indium(III) phosphide (InP), substitutional Y on the In site, neutral charge state by DFT-HSE06 → Y–P interatomic distance (4 closest P neighbours) 2.68 angstrom, harmonic yttrium–phosphorus stretch constant for the 4 closest phosphorus atoms 6.4 eV/Å²